DFT results

crystal & space group & system & method & remark & formation enthalpy [eV] \\
\hline
GeSi7 & Pmma & neutral Si vacancy (site 5 of 5), 32-atom cell, Si-rich & PET-MAD-S 1.6 (machine-learned potential) & - & 3.90 \\
Ca2Rh4AlSi3 & P-4m2 & neutral Si vacancy (5-fold site), 40-atom cell, from the pure elements & rev-vdW-DF2 & doubtful: it includes the strain energy of another functional's geometry & 3.14 \\
Zn5HgTe6 & R3, no. 146 & neutral Zn vacancy defect (VZn) (site 1 of 3), 24-atom supercell, elemental reference states & r2SCAN meta-GGA & - & 2.58 \\
ordered In0.8Ga0.2As0.6Sb0.4 & Cm, no. 8 & neutral In vacancy defect (VIn) (site 1 of 4), 30-atom supercell, elemental reference states & DFT (PBEsol) & doubtful & 2.26 \\
Cs2TeCl4I2 & I4/m, no. 87 & neutral Te on the I site (TeI), 36-atom supercell, elemental reference states & DFT (PBEsol) & - & 2.07 \\
HgZn2SeTe2 & P1 & neutral Te vacancy (site 1 of 4), 24-atom cell, from the pure elements & PET-OMat-S (machine-learned potential) & - & 1.44 \\
AsP & P3m1, no. 156 & neutral P vacancy defect (VP), arsenic-rich, 36 atoms/cell & r²SCAN+D3(BJ) & - & 1.59 \\
Mo6IrPt & Pm-3 & neutral Ir vacancy, 32-atom cell, from the pure elements & DFT (PBEsol) & - & 3.29 \\
AlPt2CaGe & P4/nmm, no. 129 & neutral Al vacancy defect (VAl), 30-atom supercell, elemental reference states & HSE06 hybrid DFT & doubtful: it includes the strain energy of another functional's geometry & 2.43 \\
Sr2ScSbO6 & C2/m & neutral Li interstitial, 30-atom cell, from the pure elements & r2SCAN meta-GGA & - & 2.56 \\
BiPd6Zr & P4/mmm, no. 123 & neutral Zr on the Pd site (ZrPd) (next to 8 Pd and 4 Zr), 32-atom supercell, elemental reference states & HSE06 hybrid DFT & doubtful: it includes the strain energy of another functional's geometry & 1.29 \\
Ge3Si6C & Imm2, no. 44 & neutral Si on the Ge site (SiGe) (site 1 of 3), 50-atom supercell, elemental reference states & BEEF-vdW & doubtful: it includes the strain energy of another functional's geometry & -0.21 \\